First-principles data

Task: estimate the PET-OMat-S (machine-learned potential) result for TaNbZn₄Tl₂ in #123 (-0.5% (110) biaxial strain).
Answer: total energy per atom referenced to zero strain 0.520 meV/atom and mean in-plane stress (negative in compression) -0.969 GPa

Q: What does PET-OMat-S (machine-learned potential) give for Sr₂AlNbO₆ (strontium aluminum niobate) in #225 (-1.5% (001) biaxial strain)?
A: The total energy per atom referenced to zero strain is 5.620 meV/atom and the mean in-plane stress (negative in compression) is -5.005 GPa.

Task: estimate the MACE-MPA-0 (machine-learned potential) result for Pb₃CdSe₄ in #123 (+2% (100) biaxial strain).
Answer: total energy per atom referenced to zero strain 5.470 meV/atom and mean in-plane stress (negative in compression) 1.502 GPa

Task: estimate the rev-vdW-DF2 result for TiTe₃ (titanium tritelluride) in #11 (+3% uniaxial deformation along [100], cell otherwise fixed) (remark: doubtful).
Answer: total energy per atom referenced to zero strain 7.199 meV/atom

Q: What does rev-vdW-DF2 give for S (sulfur) in #14 (biaxially strained by +2% in the (010) plane, cell otherwise fixed)?
A: The total energy per atom referenced to zero strain is 0.563 meV/atom and the mean in-plane stress (negative in compression) is 0.464 GPa.

Task: estimate the MS-B86bl result for Ca2SnO4 in Pbam (-1.5% biaxial strain in the (010) plane).
Answer: total energy per atom referenced to zero strain 4.464 meV/atom and mean in-plane stress (negative in compression) -3.452 GPa

Task: estimate the PET-MAD-S 1.6 (machine-learned potential) result for InSbF₆ in #12 (+1.5% [100] uniaxial strain).
Answer: total energy per atom referenced to zero strain 0.233 meV/atom and stress along the uniaxial loading direction (positive for tension) 0.288 GPa

Q: What does PET-OMat-S (machine-learned potential) give for BaHfAsPO₈ in #8 (biaxially strained by +2.4% in the (100) plane, cell otherwise fixed)?
A: The total energy per atom referenced to zero strain is 9.272 meV/atom and the mean in-plane stress (negative in compression) is 3.657 GPa.

Task: estimate the GAM result for SrNiMnGe2 in I-4m2 (-0.5% biaxial strain in the (110) plane) (remark: doubtful).
Answer: total energy per atom referenced to zero strain 0.569 meV/atom and mean in-plane stress (negative in compression) -0.615 GPa

Task: estimate the r2SCAN+D3(BJ)-ATM result for gamma-lithium phosphate (+3% (010) biaxial strain).
Answer: total energy per atom referenced to zero strain 6.514 meV/atom and mean in-plane stress (negative in compression) 3.603 GPa

Q: What does GFN1-xTB (tight binding) give for ordered Sn₀.₆Si₀.₄ in #166 (+2% (0001) biaxial strain)?
A: The total energy per atom referenced to zero strain is 7.257 meV/atom and the mean in-plane stress (negative in compression) is 2.091 GPa.

Task: estimate the PET-MAD-S 1.6 (machine-learned potential) result for Ga₃Al₂AsNP₃ in #20 (+1% (001) biaxial strain).
Answer: total energy per atom referenced to zero strain 1.733 meV/atom and mean in-plane stress (negative in compression) 1.469 GPa

Q: What does LDA give for ordered Ge₀.₅Sn₀.₅Te in #123 (under +1.5% shear between [001] and [110])?
A: The total energy per atom referenced to zero strain is 0.444 meV/atom and the σ_shear is 0.343 GPa.

Q: What does PET-MAD-S 1.6 (machine-learned potential) give for W₃VMn₈ in #156 (+2.4% (0001) biaxial strain)?
A: The total energy per atom referenced to zero strain is 14.42 meV/atom and the mean in-plane stress (negative in compression) is 7.796 GPa.

Q: What does MACE-MPA-0 (machine-learned potential) give for Au₄AgCuAl₂ in #166 (under +4.5% shear between [112̄0] and [11̄00])?
A: The total energy per atom referenced to zero strain is 2.962 meV/atom and the σ_shear is 1.286 GPa.

Task: estimate the r2SCAN result for Sn₄Ge₁₀SiC in #1 (-2.25% (001) biaxial strain).
Answer: total energy per atom referenced to zero strain 10.88 meV/atom and mean in-plane stress (negative in compression) -3.275 GPa

Q: What does MS1 give for Au in Fm-3m (+1.2% uniaxial strain along [110]) (remark: doubtful: the k-mesh, or the interpolation on it, may be too coarse)?
A: The total energy per atom referenced to zero strain is -0.578 meV/atom and the stress along the uniaxial loading direction (positive for tension) is -0.509 GPa.

Q: What does MACE-MPA-0 (machine-learned potential) give for MgPd₄Ag₄ in #139 (+1.5% (110) biaxial strain)?
A: The total energy per atom referenced to zero strain is 2.104 meV/atom and the mean in-plane stress (negative in compression) is 1.279 GPa.

Q: What does r2SCAN+D3(BJ) give for Te (tellurium) in #152 (under +3.6% shear between [112̄0] and [11̄00])?
A: The total energy per atom referenced to zero strain is 1.699 meV/atom and the σ_shear is 0.440 GPa.

Q: What does LDA give for RbZn4As3 in P4/mmm (+1% biaxial strain in the (001) plane)?
A: The total energy per atom referenced to zero strain is 0.960 meV/atom and the mean in-plane stress (negative in compression) is 0.900 GPa.

Q: What does PBEsol give for Co₅Ir in #123 (biaxially strained by -1.5% in the (001) plane, cell otherwise fixed) (remark: doubtful)?
A: The total energy per atom referenced to zero strain is 9.908 meV/atom.

Q: What does PET-OMAD-S (machine-learned potential) give for ZrTiTa₂N₄ in #25 (biaxially strained by +2% in the (001) plane, cell otherwise fixed)?
A: The total energy per atom referenced to zero strain is 16.72 meV/atom and the mean in-plane stress (negative in compression) is 12.24 GPa.

Q: What does PET-OMat-S (machine-learned potential) give for Co₃PtCu₄ in #10 (+1.6% (001) biaxial strain)?
A: The total energy per atom referenced to zero strain is 2.549 meV/atom and the mean in-plane stress (negative in compression) is 2.015 GPa.

Q: What does PBEsol give for Ga₃B₃As₄Bi₂ in #156 (+3% [112̄0] uniaxial strain)?
A: The total energy per atom referenced to zero strain is 6.716 meV/atom and the stress along the uniaxial loading direction (positive for tension) is 3.546 GPa.